First-principles data

F4 Mg1 Ni1 [I4$_{1}$md, no. 109] was studied in r2SCAN+U and HSE06, where its ε$_{inf}$ equals 2.17, its ionic dielectric constant ε$_{ion}$ equals 2.84, its optical index n equals 1.47, its linear birefringence equals 0.021, its below-gap reflectance equals 0.037 and its α$_{el}$ equals 4.42 Å³ per formula unit.
Within r2SCAN and HSE06, Ba2GdNbO6 [I4/m] is found to have an ε$_{inf}$ of 4.27, an ionic dielectric constant ε$_{ion}$ of 42.0, an optical index n of 2.07, a linear birefringence of 0.016, a below-gap reflectance of 0.121 and an α$_{el}$ of 19.1 Å³ per formula unit.
Br6 Cs2 U1 [Fm$\bar{3}$m, no. 225] was studied in r2SCAN+U and HSE06, where its ε$_{inf}$ equals 3.00, its ionic dielectric constant ε$_{ion}$ equals 3.79, its optical index n equals 1.73, its linear birefringence equals 0.000, its below-gap reflectance equals 0.072 and its α$_{el}$ equals 33.8 Å³ per formula unit.
ZnMnIn2O6 [R3] was studied in r2SCAN+U and HSE06, where its ε$_{inf}$ equals 5.11, its ionic dielectric constant ε$_{ion}$ equals 10.6, its optical index n equals 2.26, its linear birefringence equals 0.064, its below-gap reflectance equals 0.150 and its α$_{el}$ equals 15.3 Å³ per formula unit.
Within HSE06, CaFe2O4-type BaDy$_{2}$O$_{4}$ is found to have an ε$_{inf}$ of 3.85, an optical index n of 1.96, a linear birefringence of 0.029, a below-gap reflectance of 0.106 and an α$_{el}$ of 12.7 Å³ per formula unit.
Within HSE06, Mo1 O6 Sc1 Sn1 [P4$_{2}$nm, no. 102] is found to have an ε$_{inf}$ of 4.92, an optical index n of 2.22, a linear birefringence of 0.123, a below-gap reflectance of 0.143 and an α$_{el}$ of 14.3 Å³ per formula unit.
Within r2SCAN+U and HSE06, Lu2 O7 V2 [P1, no. 1] is found to have an ε$_{inf}$ of 4.52, an ionic dielectric constant ε$_{ion}$ of 20.8, an optical index n of 2.13, a linear birefringence of 0.480, a below-gap reflectance of 0.130 and an α$_{el}$ of 19.7 Å³ per formula unit.
Within HSE06, perovskite TbRhO$_{3}$ is found to have an ε$_{inf}$ of 6.20, an optical index n of 2.49, a linear birefringence of 0.100, a below-gap reflectance of 0.182 and an α$_{el}$ of 8.68 Å³ per formula unit.